Calculated properties

We ran LAK on r²SCAN geometries on an In atom (bonded to 6 O; to 5 O without the defect; 2.91 Å from the defect) at an O vacancy (charge +2; the missing O was bonded to 2 In and 1 Zn; nearest metals In at 2.3 Å, Zn at 2.6 Å, Zn at 2.8 Å, In at 2.9 Å and Zn at 3.2 Å) in a-InGaZnO (In:Ga:Zn = 2:1:2) (remark: such values missed their lab check, which had only other elements; a learned potential made the glass) and found that its ¹¹⁵In quadrupolar coupling constant C_Q is 334 MHz.
We ran DFT-PBEsol on random substitution of tantalum by palladium in Ta in #229 (c = 3.0/100 per lattice site) and found that its closest Pd···Pd contact is 2.89 Å, its minimum Pd–Ta nearest-neighbor distance is 2.77 Å and its closest Ta···Ta contact is 2.77 Å.
When the reaction Ni(CH2CHCH2)(Cp)* → Ni(cyclo[CCHCHCHCH])(CH2CHCH2)* + H* on Al/Ni-terminated NiAl(110) precovered with 3.0 (Cp) per nm² (1.64 nm² surface supercell) is calculated with r²SCAN+rVV10//rev-vdW-DF2 (remark: the same calculation in rev-vdW-DF2 missed its lab check on clean surfaces' barriers), the activation energy from the adsorbed reactant is 1.55 eV and the transition-state energy referenced to the vapor-phase reactant is 0.95 eV.
When the adsorbed product of the step O-VOCl2* + H → O-VOCl* + HCl (earlier: VOCl3 binds at O-H and loses Cl as HCl) on α-cristobalite SiO2(101) with 4.9 single silanols per nm² (coverage 0.61 per nm²) is calculated with r²SCAN on r²SCAN+rVV10 geometries (remark: the product may have lower forms), the ΔE_vac (adsorbate-covered minus adsorbate-free surface) is 0.40 eV.
We ran optB88-vdW//rev-vdW-DF2 on the reaction H2* → 2 H* on Si-terminated CoSi2(111) precovered with 10.8 H per nm² (1.12 nm² surface supercell) (remark: the same calculation in rev-vdW-DF2 missed its lab check on clean surfaces' barriers; the clean surface's value is doubtful; it binds differently on the clean surface) and found that its ΔEa,app (covered − clean), with gas-phase reference states is 0.40 eV.
When a top Ga atom (originally bonded to 3 O) carrying 3 dmae (the surface has 3 H on its O atoms; dmae = 2-dimethylaminoethoxide) on clean β-Ga2O3(010) (surface unit cell of 1.37 nm²) is calculated with r²SCAN+rVV10 (remark: a state may be metastable; crowded by its periodic images; the surface is metastable, as it has a lower form), the Bader atomic charge of Ga is 1.99 e, the Q_Bader(ligands, total) is -1.83 e, the outward displacement of the Ga atom is 0.42 Å, the shortest gallium–surface bond length is 1.83 Å and the no. of Ga-surface bonds left is 2.
When a Cu substitutional on Ti in anatase (TiO2) (net spin moment: 4 μB for charge +1, 3 μB for charge 0) is calculated with HISS (remark: the same atoms are lower as another defect; a real capture probably passes through an excited state; the host also self-traps holes; such barriers missed their lab check, and real ones can be far lower), the classical hole capture barrier at charge 0 from the configuration coordinate diagram is 0.00 eV and the nonradiative hole capture barrier in the Marcus approximation, charge state 0 before capture is 0.00 eV.
When interstitial In near the interface of amorphous Al2O3 on amorphous InGa3Zn2O8 (1.7 Å into the amorphous InGa3Zn2O8 from interface 1, bonded to 5 O at charge +3, bonded to 3 O + 1 Zn at charge +1) is calculated with TASK (remark: one site in one model; a metastable level in HSE06; includes a wider rearrangement of the stack; not converged with the cell's size; the same calculation in HSE06 missed its lab check), the trap energy ET − EV for the +2/+1 transition, with respect to the a-InGa3Zn2O8 valence band is 1.48 eV.
We ran r²SCAN on HSE06 geometries on the La–W complex (La(Zr)–W(Hf)) in ordered Hf0.5Zr0.5O2 in #7 (polar orthorhombic phase, Hf and Zr in alternate (001) planes, charge -3, spin 1, about C1 symmetry, nucleus: O with 2 Zr at 2.14 to 2.22 Å, 1 W at 2.21 Å and 1 Hf at 2.24 Å, 2.21 Å from the atom with the most spin) and found that its eQV_zz/h at the ¹⁷O nucleus is 1.31 MHz and its N↑ − N↓ in the atom's Voronoi cell is 0.073 electrons.
When the reaction Al(CH3CH(CH2)CH3)3* → Al(CH3CH(CH2)CH3)2* + CH3CH(CH2)CH3* on Al/Sc-terminated Al3Sc(111) precovered with 2.0 acac per nm² (2.03 nm² cell, acac: acetylacetonate) is calculated with optB88-vdW//rev-vdW-DF2 (remark: the same calculation in rev-vdW-DF2 missed its lab check on clean surfaces' barriers; the layer rearranges into a higher form than its reference, and a lower one may exist; it binds differently on the clean surface), the ΔEa,app (covered − clean), with gas-phase reference states is 0.48 eV.
When an O atom (neighbours Ga at 1.81 Å (which has 4 O), Ga at 1.93 Å (5 O), Zn at 1.97 Å (4 O); 2.85 Å from the defect) at an O vacancy (charge +2; the missing O was bonded to 2 Ga and 1 Zn; nearest metals Ga at 1.6 Å, Ga at 2.4 Å, Zn at 2.8 Å, Ga at 3.4 Å and Ga at 3.6 Å) in Ga-Zn-O in the amorphous phase (Ga:Zn at. ratio 5:1) (broadened by 1 eV, energy scale aligned to the experimental peak of ZnO) is calculated with LAK with a full core hole on r²SCAN geometries (remark: not checked against measurements; a learned potential made the glass), the O K-edge σ_abs at peak 1 of 2 is 1.41 Mb and the maximum cross-section σ_max of O K-edge absorption peak 2 of 2 is 0.50 Mb.
When a Ga atom (bonded to 4 O at 1.83 to 1.93 Å) in a-InGaZnO (In:Ga:Zn = 1:4:1) (quenched, defect-free, sample ID 4) is calculated with r²SCAN with semicore states (remark: such values missed their lab check; a learned potential made the glass), the ⁷¹Ga quadrupolar coupling constant C_Q is 19.7 MHz.
We ran RPBE//r²SCAN+rVV10 on the reaction Al* + 3 F* + en(g) → Al vacancy + AlF3(en)(g) (en = ethylenediamine) at a top Al atom (originally bonded to 6 F) on 6-coordinate surface site on α-AlF3(01-12) (surface unit cell of 1.92 nm²) (remark: not checked against measurements) and found that its energy of the overall reaction per atom removed is 1.79 eV.
We ran PBEsol on HSE06 geometries on a Hg substitutional on Al in α-Al2O3 in #167 (charge +2, spin 1/2, about C1 symmetry, nucleus: O with 3 Al at 1.93 to 2.11 Å and 1 Hg at 2.05 Å, 2.68 Å from the atom with the most spin) and found that its ¹⁷O A_iso is -8.16 MHz, its uniaxial hyperfine constant b of the oxygen-17 nucleus (A∥ = a + 2b) is -7.90 MHz, its eQV_zz/h at the ¹⁷O nucleus is -8.22 MHz and its N↑ − N↓ in the atom's Voronoi cell is 0.044 electrons.
When the gas-phase ion-pair formation e⁻ + ScCl2(NMe2) → ScCl(NMe2)⁺ + Cl⁻ + e⁻ is calculated with B2GP-PLYP-D3(BJ)//ωB97X-D3(BJ) (remark: not checked against measurements), the thermodynamic energy threshold E_thr at 0 K is 7.91 eV.
When thermally activated (plasma-free) ALD of CoAl on CoAl(110) exposing both Al and Co, half-cycles in the order Co(CO)3(NO), Al(C2H5)3 (doses: 10 Pa for 2 s then 100 Pa for 10 s, with 5 s purges) is calculated with a mean-field microkinetic model on r²SCAN+rVV10//rev-vdW-DF2 (worse than guessing on published processes) (remark: this model missed its lab check; growth from the precursor alone may be false; the model has no sink for the precursor's carbon, so any that stays limits growth; saturation is unsure, as dense layers rebuild the surface; the slab's lower magnetic state isn't used; no growth of CoAl, with solid Al2O3 favoured; that may be false, as this functional puts deposition too far uphill; the co-reactant alone keeps depositing its own metal; not yet steady), the net number of Al atoms deposited per unit area per cycle at 400 °C is 0.027 atoms/nm².
We ran rev-vdW-DF2 on Al(CH3)2F(ads) → Al(CH3)F(ads) + CH3(ads) on Rh(100) (remark: this method missed its lab check; no saddle, as the path falls straight to the products; a reactant or product has no intact minimum) and found that its energy of the highest point on the proposed path relative to the gas-phase reactant is -1.09 eV.
When a C atom (bonded to 3 H and Si; one of 2 alike) of intact adsorbed SiMe2(NMe2)2 on bare Cu(100) (coverage 0.99 per nm²) is calculated with PBEsol ΔSCF on r²SCAN+rVV10 geometries (remark: its lab check passed, but had no case like this; the hole is probably overscreened in this small cell), the C 1s core-level binding energy (CLBE, Fermi-level reference, aligned to one measured peak) is 284.78 eV.
We ran optB86b-vdW on r²SCAN geometries on Os diffusion via vacancies in ruthenium silicide RuSi in #221 (substitutional on the Ru site, paired with V_Ru) (remark: not checked against measurements) and found that its solute–vacancy binding enthalpy at 0 K (positive when the pair is bound) is 0.05 eV.
We ran DFT-r2SCAN on a Ga atom (bonded to 4 O; 3.10 Å from the defect) at interstitial H (charge -1; as H on metal; nearest metals Ga at 1.6 Å, Ga at 2.0 Å, Ga at 2.5 Å, Ga at 3.1 Å and Zn at 3.4 Å) in amorphous Ga-Zn oxide (Ga:Zn = 2:1) (remark: such values missed their lab check; a learned potential made the glass; usually not the lowest form at this charge) and found that its ⁷¹Ga quadrupolar coupling constant C_Q is -13.1 MHz and its quadrupolar asymmetry parameter ηQ is 0.11.
When gas-phase protolytic ligand exchange between HfCl4 and HN(CH3)2 forming Hf(N(CH3)2)Cl3 and HCl is calculated with r²SCAN-D4//ωB97X-D3(BJ) (remark: the same calculation in ωB97M-V missed its lab check on transition metals' reaction enthalpies), the enthalpy change of the reaction at 298 K is 64.2 kJ/mol.
When the gas-phase ligand exchange Cu(P(CH3)3)(acac) + SiH2Cl2 → Cu(P(CH3)3)Cl + SiH2ClOC(CH3)(CHC(CH3)(O)) (acac: acetylacetonate) is calculated with transition-state theory with Eckart tunneling on PBE0-D3(BJ)//ωB97X-D3(BJ) (remark: not checked against measurements; overstated, as the saddle lies below the reactants), the log₁₀ of the rate coefficient in cm³ molecule⁻¹ s⁻¹ at 100 °C in the high-pressure limit is -17.7, the log₁₀ of the rate coefficient in cm³ molecule⁻¹ s⁻¹ at 200 °C in the high-pressure limit is -17.5, the log₁₀ of the rate coefficient in cm³ molecule⁻¹ s⁻¹ at 300 °C in the high-pressure limit is -17.3 and the log₁₀ of the rate coefficient in cm³ molecule⁻¹ s⁻¹ at 400 °C in the high-pressure limit is -17.2.
When thermal ALD of Ti5Si3 from sequential [Ti(CH3CH(CH3)O)4] and then SiH3Cl pulses on mixed Si/Ti-terminated Ti5Si3(0001) (doses: 10 Pa for 2 s then 100 Pa for 10 s, with 5 s purges) is calculated with a mean-field microkinetic model on r²SCAN+rVV10//rev-vdW-DF2 (worse than guessing on published processes) (remark: this model missed its lab check; the model has no sink for the precursor's carbon, so any that stays limits growth; no growth of Ti5Si3, with solid SiO2 favoured; that may be false, as this functional puts deposition too far uphill), the net number of Si atoms deposited per unit area per cycle at 200 °C is 0.0076 atoms/nm², the net number of Ti atoms deposited per unit area per cycle at 200 °C is 0.00 atoms/nm², the net number of Si atoms deposited per unit area per cycle at 300 °C is 0.00 atoms/nm², the net number of Ti atoms deposited per unit area per cycle at 300 °C is 0.00 atoms/nm², the net number of Si atoms deposited per unit area per cycle at 400 °C is 0.00 atoms/nm² and the net number of Ti atoms deposited per unit area per cycle at 400 °C is 0.00 atoms/nm².
We ran r²SCAN molecular dynamics on the recoil ejection of SiHO from the surface of Si0.5Ge0.5(100)-(2×1) with one H on each dimer atom, then O added at 1.6 per nm² (outward-normal kick to the whole SiHO group incl. shared ligands, 2 Si-Ge and 1 O-Si bonds to the surface, Si 1.36 Å below the highest atom, 1.22 nm² cell, 0 K, one trajectory, 10.34 eV recoil) and found that its surface-normal KE of SiHO at 8.19 fs is 8.53 eV, its surface-normal KE of SiHO at 17.11 fs is 5.86 eV, its surface-normal KE of SiHO at 29.11 fs is 3.64 eV, its surface-normal KE of SiHO at 42.61 fs is 2.80 eV, its surface-normal KE of SiHO at 57.61 fs is 2.16 eV and its surface-normal KE of SiHO at 74.11 fs is 1.71 eV.
We ran HSE06 on r²SCAN geometries on an O atom (bonded to 1 In, 1 Ga and 2 Zn; 3.68 Å from the defect) at an O vacancy holding one H (charge -1; as H on metal; the missing O was bonded to 1 In, 1 Ga and 2 Zn; nearest metals Zn at 1.3 Å, Ga at 1.9 Å, Zn at 1.9 Å, In at 2.6 Å and Ga at 3.2 Å) in amorphous InGaZnO4 (cooled at 3 K/ps) (remark: such values missed their lab check; a learned potential made the glass; it may ionize in a larger cell; metals trap two of the electrons, and in HSE06 such forms are almost never as stable as charge +1) and found that its C_Q (e²qQ/h) of ¹⁷O is -4.04 MHz.
We ran RPBE//r²SCAN+rVV10 on the ligand transfer F* + SiCl2(CH3)2 → Cl* + SiFCl(CH3)2, which hands Cl to a top In atom (originally bonded to 6 F) on InF3 (01-12) surface (surface unit cell of 1.17 nm²) (remark: r2SCAN+rVV10 missed its lab check on barriers; a more strongly bound state lies off this path) and found that its Ea,overall (largest rise from any state to a later one, incl. desorption) is 0.62 eV.
We ran DD-r²SCAN + one-dimensional multiphonon theory with HSE06 coupling on C on N's site next to a vacancy of N in beta-Si3N4 in P63/m (on the N site with 3 Si neighbours at a mean 1.73 Å and the N site with 3 Si neighbours at a mean 1.74 Å, net spin 0 μB at charge 0 and 1 μB at charge -1) (remark: one vibration describes it poorly; from an extrapolated curve; such values missed their lab check badly, and real capture can be far faster) and found that its electron capture cross-section σn at 300 K via direct multiphonon emission, defect charge q = 0 before capture is 5.1e-18 cm².
When C on B's site next to Si on B's site in h-BN in P63/mmc (at the measured lattice, charge +1, spin 1/2, about C1 symmetry, nucleus: B with 3 N at 1.43 to 1.46 Å, 2.64 Å from the atom with the most spin) is calculated with r²SCAN on HSE06 geometries, the ¹¹B quadrupolar coupling constant CQ is 3.70 MHz and the N↑ − N↓ in the atom's Voronoi cell is 0.007 electrons.
We ran rev-vdW-DF2 on the MoF6* + Si* → MoF5* + SiF* step on the (111) surface of Mo (remark: this method missed its lab check; the path may rise further; only an estimate, as no saddle converged) and found that its activation barrier with respect to the separately adsorbed reactants is 0.37 eV.
We ran CCSD(T)//ωB97X-D3(BJ) on the gas-phase dissociative electron attachment e⁻ + CoCl2(OMe2) → CoCl2⁻ + Me2O (remark: not checked against measurements) and found that its thermodynamic energy threshold E_thr at 0 K is -1.49 eV.
We ran DD-PBE0 on HSE06 geometries on a Pd substitutional on Zr in m-ZrO2 (charge +1, spin 1/2, about C1 symmetry, nucleus: Pd with 6 O at 1.94 to 2.11 Å, part of the defect, 2.0 Å from the atom with the most spin) (remark: a lower, rearranged state exists) and found that its N↑ − N↓ in the atom's Voronoi cell is 0.064 electrons.
We ran ωB97M-V/SMD//B3LYP-D4 on the second intermediate in the aqueous cleavage of the Ge-O bond of Ge(OH)F2-OSiH3 (a cluster model of SiGe's oxide) by H2O2 (keeping its O-O bond) (3 further explicit waters, etchant at 1 mol/L, associative path; at this point: adduct) and found that its Wiberg bond order between the central Ge and the leaving O is 0.73, its IAO-derived charge of the germanium center is 1.80 e and its IAO charge q(O) of the leaving atom is -0.98 e.